First-principles data

Crystal, Symmetry, Case, Theory, Remark, Result
PuAl2, Fd-3m, "neutral Pu vacancy, 24-atom cell", PBEsol+SOC, "doubtful: the moment doesn't fit the electron count, so bands are partly filled on this k-mesh", calculated occupied-unoccupied gap 0.000 eV
(110)-oriented Cd1 Zr1 surface, P4/nmm, 6.5 Å slab, HISS, -, calculated E_gap 0.00 eV
Zr2TiSnTe8, P2/m, -, r2SCAN+D3(BJ), -, cell parameter a 6.617 Å; lattice constant b 8.030 Å; c 6.933 Å; mass per unit volume 6.176 g/cc; average nearest-neighbor distance ⟨d_NN⟩ 2.832 Å; cell angle beta (conventional cell) 90.56 degrees
Ca1 Cs2 Se2, C2/c, "neutral Cs vacancy, 30 atoms per supercell", HSE12s, -, calculated maximum bandgap in the neighbourhood of the Fermi energy 3.180 eV; calculated occupied-unoccupied gap 0.000 eV